Computed values

Within DFT-r2SCAN, half-Heusler ZrRhBi is found to have a Rh–Bi nearest-neighbor distance of 2.77 angstrom and a Zr–Rh nearest-neighbor distance of 2.77 angstrom.
EuTi(PO4)2 (C2, no. 5) was studied in DFT-r2SCAN, where its P–O nearest-neighbor distance equals 1.52 angstrom, its Ti–O nearest-neighbor distance equals 1.89 angstrom and its Eu–O nearest-neighbor distance equals 2.51 angstrom.
Within r2SCAN+rVV10, GeH3SBr3 (Pc) is found to have a H–S nearest-neighbor distance of 1.37 angstrom, a H–Br nearest-neighbor distance of 2.19 angstrom and a Ge–Br nearest-neighbor distance of 2.49 angstrom.
Within DFT-r2SCAN, NaLa2InS5 (Cmc2_1, no. 36) is found to have an In–S nearest-neighbor distance of 2.44 angstrom, a Na–S nearest-neighbor distance of 2.71 angstrom and a La–S nearest-neighbor distance of 2.84 angstrom.
Li2CaSi (Pmmn, no. 59) was studied in DFT-r2SCAN, where its Li–Li nearest-neighbor distance equals 2.57 angstrom, its Li–Si nearest-neighbor distance equals 2.66 angstrom and its Ca–Si nearest-neighbor distance equals 3.09 angstrom.
LaFeNi4 (P-6m2, no. 187) was studied in DFT-r2SCAN, where its Ni–Ni nearest-neighbor distance equals 2.43 angstrom, its Fe–Ni nearest-neighbor distance equals 2.45 angstrom and its La–Fe nearest-neighbor distance equals 2.91 angstrom.
Within DFT-r2SCAN, Hf2InN (R3m, no. 160) is found to have a Hf–N nearest-neighbor distance of 2.23 angstrom and a Hf–In nearest-neighbor distance of 3.08 angstrom.
Within DFT-r2SCAN, Pd2Tl (Pnma) is found to have a Pd–Tl nearest-neighbor distance of 2.76 angstrom.